DFT results

Formula; Space group; Case; Method; Remark; Result
4H-carborundum; P6_3mc, #186; vanadium dopant on a Si site adjacent to a C-on-Si antisite, 4H polytype, charge +1, Cs symmetry, local vibrational mode: the highest of 6 found about its light atoms, mostly of atoms other than the defect's C, in a phonon gap; HSE06 at r²SCAN's lattice; "its lab check passed, but had no case like this; the defect has a further local mode, which wasn't calculated"; harmonic wavenumber 714 cm-1
amorphous SiO2 with 4.1 OH/nm²; -; "band of the symmetric C-H stretch of CH3 bonded to C (mixed with the antisymmetric C-H stretch of CH2 bonded to C and N; the higher in wavenumber of 2 such; one mode per cell) at the reacting site before the step (O)2Hf(NEtMe)2* + H2O → (O)2Hf(NEtMe)(OH)* + HNEtMe (earlier: Hf(NEtMe)4 binds at O-H and loses NEtMe as HNEtMe, then the grafted group loses NEtMe as HNEtMe to another O-H), cell area 1.5 nm²"; rev-vdW-DF2; "such values missed their lab check in r2SCAN+rVV10; one small patch, and a learned potential made the glass"; harmonic wavenumber 2944 cm-1
clean (0001) surface of ruthenium; -; "band of the C-C stretch of CH3 bonded to C (mixed with the rock of CH3 bonded to C; the higher in wavenumber of 2 such; one mode per cell) at the reacting site after the step AlMe2(OiPr) → AlMe(OiPr)* + Me*, cell area 1.0 nm²"; rev-vdW-DF2; "such values missed their lab check in r2SCAN+rVV10; the product may have lower forms"; harmonic wavenumber 1115 cm-1
clean (110) surface of molybdenum; -; "band of the rock of CH3 bonded to Mo and Si (the 2nd highest in wavenumber of 3 such; 2 modes per cell) at the reacting site after the step SiMe3(NMe2) → SiMe3* + NMe2*, cell area 1.1 nm²"; PBEsol; "such values missed their lab check in r2SCAN+rVV10; the product may have lower forms"; harmonic wavenumber (intensity-weighted mean) 728 cm-1
clean Si(111)-(2×2) adatom surface; -; gain peak (mostly the Si-H stretch of SiH bonded to two Cl and Si) in the infrared difference spectrum (after less before, reacting groups only, field normal to the surface, 20 cm-1 line width) of the step SiH2Cl2(g) → SiHCl2* + H* (at an adatom and the nearest rest atom (bare Si and bare Si)), cell area 1.5 nm²; r²SCAN+rVV10; the product may have lower forms; harmonic wavenumber 2225 cm-1
β-Si3N4(0001) with surface densities of 6.0 nm⁻² for NH2 and 6.0 nm⁻² for NH; -; "band of the bend of CH bonded to two C and Ru (mixed with the wag of CH2 bonded to two C; the 3rd highest in wavenumber of 7 such; 2 modes per cell) at the reacting site after the step Ru(chd)(CO)3 → Ru(chd)(CO)2* + CO (chd = 1,3-cyclohexadiene), cell area 1.5 nm²"; r²SCAN+rVV10; "such values missed their lab check in r2SCAN+rVV10; the product may have lower forms"; harmonic wavenumber (intensity-weighted mean) 1148 cm-1
amorphous InGaZnO4 with 6.9 OH/nm²; -; "band of the bend of OH bonded to Ga (the lower in wavenumber of 2 such; one mode per cell) at the reacting site after the step O-H* + AlMe3 → O-AlMe2* + CH4, cell area 1.2 nm²"; rev-vdW-DF2; "such values missed their lab check in r2SCAN+rVV10; one small patch, and a learned potential made the glass; the product may have lower forms"; harmonic wavenumber 844 cm-1
H-passivated diamond(111) with a single H on each top-layer C; -; "band of the rock of CH3 bonded to N (mixed with the antisymmetric N-C stretch of CH3 bonded to N; the 3rd highest in wavenumber of 4 such; 6 modes per cell) at the reacting site after the step C-H* + Hf(NMe2)4 → C-Hf(NMe2)3* + HNMe2, cell area 0.9 nm²"; r²SCAN+rVV10; the product may have lower forms; "harmonic wavenumber (intensity-weighted mean) 1076 cm-1; harmonic wavenumber with D in place of H 828 cm-1"